First-principles data

When initially bare rutile SnO2(110), after replacing 4.7 O per nm² by S (1.29 nm² cell) is calculated with HSE06//r²SCAN+rVV10 (remark: sensitive to the slab's thickness), the vacuum-referenced VBM of the slab's upper half is -7.51 eV and the E<sub>CBM</sub> − E<sub>vac</sub> for the slab's top half is -4.98 eV.
When an O atom (bonded to 4 Zn; 3.20 Å from the defect) at interstitial H (charge -1; as H on metal; nearest metals Zn at 1.6 Å, Zn at 1.7 Å, Ga at 2.7 Å, Zn at 3.0 Å and Ga at 3.5 Å) in gallium zinc oxide (amorphous, 1 Ga per 2 Zn) is calculated with r2SCAN meta-GGA (remark: not checked against measurements; a learned potential made the glass; usually not the lowest form at this charge; includes a lasting rearrangement of the glass; without the cell's charged background, about 0.2 eV higher per unit of positive charge; with the core hole its sign may differ), the initial-state ΔBE(O 1s) vs. the O mean in the defect-free film is -0.27 eV and the initial-state O 1s core-level binding energy shift relative to the same atom in the defect-free structure is -0.12 eV.
We ran B3LYP-D4/C-PCM on the first transition state in the aqueous cleavage of the Si-N bond of Si(OH)3-NH2 (a cluster model of silicon nitride) by OH⁻ (6 further explicit waters, etchant at 1 mol/L, associative path; at this point: Si-O forms and 2 H transfers) and found that its Si-N bond distance (bond to the leaving group) is 1.920 Å, its imaginary-mode frequency ν<sub>i</sub> (magnitude) is 175 cm⁻¹, its Si···O distance for the bond being formed is 2.229 Å and its angle θ between the incipient bond and the bond to the leaving group (LG) is 172 °.
We ran rev-vdW-DF2 on Bi_6 cluster on the bare buckled-dimer Ge(100) surface in its p(2×2) cell (lowest form found, unreacted with the surface) (remark: the same calculation in r2SCAN+rVV10 missed its lab check; may include a change of the surface itself) and found that its E<sub>b</sub>/n relative to isolated adatoms (positive = attractive) is 0.62 eV and its E_(N−1) + E<sub>1</sub> − E<sub>N</sub> (adsorbed clusters and isolated adatom) is 1.23 eV.
We ran r²SCAN on r²SCAN+rVV10 geometries on a surface Ti atom (bonded to 5 N, and to S of the adsorbate; level with the adsorbate-free surface's top heavy atom; one of 2 alike) beside the adsorbed product of the step H2S → SH* + H* (H2S dissociates at a bond to H) on bare TiN(100) surface (coverage 0.86 per nm²) (remark: the product may have lower forms) and found that its initial-state Bader charge of Ti (no core hole) is 1.87 e and its atoms-in-molecules (AIM) charge on Ti with the core vacancy present and its charge counted is 1.49 e.
We ran DLPNO-CCSD(T)/CBS//B3LYP-D4 plus ωB97M-V/SMD solvation on the aqueous cleavage of the Si-C bond of SiF3-C≡CH (a cluster model of a low-k film, as made or after a plasma) by OH⁻ (3 further explicit waters, etchant at 1 mol/L, associative path) (remark: this method missed its lab check; in ωB97M-V/SMD it lies below a neighboring minimum, so is no barrier from that side) and found that its G(TS3, 2 H transfers) − ΣG(isolated reactants) at 25 °C is -11.4 kJ/mol.
We ran r²SCAN on HSE06 geometries on the Ca<sub>Al</sub>–Li<sub>Al</sub> complex in wurtzite aluminum nitride (charge 0, spin 1/2, about C1 symmetry, nucleus: N with 4 Al at 1.86 to 1.90 Å, 2.84 Å from the atom with the most spin) (remark: in a test radical the isotropic part was over 25% off the all-electron value) and found that its isotropic hyperfine parameter A<sub>iso</sub> of ¹⁴N is 5.83 MHz and its nitrogen-14 anisotropic hyperfine parameter (A∥ − a)/2 is 1.60 MHz.
When the recoil ejection of GaCl from the surface of GaN (0001) bearing three Cl atoms for each four Ga atoms of the top layer (kick along the outward normal to the group GaCl as a whole with ligands that it shared with its neighbours, which has 3 Ga-N, 1 Ga-Cl and 1 Cl-Ga bonds to the surface and whose Ga lies 2.12 Å below the highest atom, 1.05 nm² cell at 0 K, one trajectory after a recoil of 8.724 eV, the departing fragment being the kicked atoms with any ligands that hung on them, less any that have broken away) is calculated with r²SCAN molecular dynamics (remark: may be off, as the trajectory didn't conserve energy well), the retarding force on the leaving fragment at 201.44 fs is -0.09 eV/Å, the retarding force on the leaving fragment at 274.42 fs is 0.92 eV/Å, the retarding force on the leaving fragment at 395.12 fs is -0.57 eV/Å and the retarding force on the leaving fragment at 456.87 fs is -0.48 eV/Å.
When argon hopping between interstitial positions in platinum dialuminide [Fm-3m, No. 225] (at rest Ar takes a site of Pt and pushes that atom out) is calculated with RPBE + harmonic transition-state theory on rescaled r²SCAN geometries and vibrations (remark: not checked against measurements; the lowest interstitial has a host atom off its site, which may take a high barrier to reach; in the undisturbed crystal it would dissolve less, bind to vacancies much more strongly and perhaps move faster; the saddle has a very soft mode, so its vibrations are rough; one saddle of the network is mostly a move of host atoms, with an assumed prefactor; reaching this path from the most stable site may cost more), the log₁₀ D (D in m²/s) at 100 °C is -27.3, the log₁₀ D (D in m²/s) at 400 °C is -18.2, the log₁₀ D (D in m²/s) at 800 °C is -13.9, the Arrhenius activation energy E<sub>a</sub> of diffusion at 400 °C is 1.52 eV and the log₁₀[D₀/(m² s⁻¹)] at 400 °C is -6.7.
We ran ωB97M-V/SMD//B3LYP-D4 with no outer waters on [Ru(C<sub>2</sub>H<sub>3</sub>N<sub>3</sub>)<sub>2</sub>(OH)(H<sub>2</sub>O)<sub>3</sub>]²⁺ in aqueous solution (octahedral, doublet, ligand bound by 2 ring N, protonated at ring N ×2; ligand, in any protonation state: 1,2,4-triazole) and found that its HOMO level is -9.475 eV, its orbital energy of the possibly diffuse LUMO is -0.896 eV, its Gibbs energy of solvation in a continuum solvent is -788.1 kJ/mol and its dipole moment relative to the centre of mass is 8.44 D.
We ran r2SCAN meta-GGA on Sb on Si's site next to interstitial Si in diamond cubic Si [Fd-3m] (net spin 1 μB at charge 0 and 0 μB at charge -1) (remark: it has rearranged away from the named sites; such values missed their lab check) and found that its spectral width of the emission at T = 0 K (e⁻ capture, initial q = 0) is 0.06 eV and its PL FWHM (0 K, hole capture, initial charge -1) is 0.06 eV.
When 8-formula-unit perovskite SrZrO<sub>3</sub> supercell with 1 Bi_Sr and 1 K_Sr (lowest arrangement found, stress-free, space group P1, pseudocubic axes a ≤ b ≤ c, single domain at 0 K and fixed strain) is calculated with DFT (PBEsol) (remark: the same calculation in r2SCAN+rVV10 missed its lab check; functionals give different space groups; the cell is polar, so this may be a frozen ferroelectric's response), the minimum eigenvalue of the total (electronic + ionic) dielectric tensor is 43.3, the intermediate principal static relative permittivity is 43.6 and the maximum static dielectric eigenvalue ε<sub>max</sub> is 71.0.
When the aqueous cleavage of the Sn-O bond of Sn(OH)3-OSn(OH)2CH3 (a cluster model of a tin-oxo resist) by H2O2 (keeping its O-O bond) (3 further explicit waters, etchant at 1 mol/L, a path on which the metal first binds the new group) is calculated with ωB97M-V/SMD//B3LYP-D4 (remark: this method missed its lab check; the metal has fewer neighbors than in many solids, so may react far more easily than its film; the metal may hold too few waters; ωB97M-V's barriers on metals are below measured ones; forms with a further bridge, which can be much lower, were left out), the Gibbs energy of activation at 25 °C taken as the largest increase from the reactants or any preceding minimum is 46.3 kJ/mol and the log10 k (Eyring, per bond, k in s⁻¹, 25 °C, 1 M etchant) is 4.7.
When a primary knock-on silicon atom in silicon carbide [P6<sub>3</sub>mc, No. 186] (4H polytype, on one of the polytype's inequivalent sites, bonded to 4 C, 192-atom cell at 0 K, kicked along [1 -0.61 -0.39 0.7], 33° from pointing at a bonded neighbour, on a line that passes 0.7 Å from the Si atom 3.0 Å ahead) is calculated with r²SCAN molecular dynamics, the max. KE of any other atom (E<sub>PKA</sub> = 35.7 eV) is 6.5 eV, the max. KE of any other atom (E<sub>PKA</sub> = 42.8 eV) is 8.3 eV, the max. KE of any other atom (E<sub>PKA</sub> = 51.4 eV) is 11.1 eV, the max. KE of any other atom (E<sub>PKA</sub> = 61.6 eV) is 14.6 eV, the max. KE of any other atom (E<sub>PKA</sub> = 74 eV) is 18.9 eV and the max. KE of any other atom (E<sub>PKA</sub> = 81 eV) is 21.4 eV.
When the point defect Cl<sub>Se</sub> in S3 Se1 Zn4 [P-43m, No. 215] (an ordered alloy, with the pure elements as reservoirs) is calculated with rev-vdW-DF2 with HSE06 band edges (remark: not checked against measurements), the formation energy (E<sub>F</sub> = E<sub>g</sub>/2) is -0.31 eV and the equilibrium charge state for a mid-gap Fermi level is 1 e.
We ran transition-state theory on PBEsol with r²SCAN+rVV10's prefactor on an isolated Au adatom on Al(111) under 3% biaxial tensile strain (remark: not checked against measurements; only a scale, as the barrier is under 3 kT) and found that its adatom hop rate per path along the easy diffusion direction at 25 °C is 1.3e+11 s⁻¹, its adatom hop rate per path along the easy diffusion direction at 100 °C is 2.2e+11 s⁻¹, its adatom hop rate per path along the easy diffusion direction at 250 °C is 3.8e+11 s⁻¹ and its adatom hop rate per path along the easy diffusion direction at 400 °C is 5.2e+11 s⁻¹.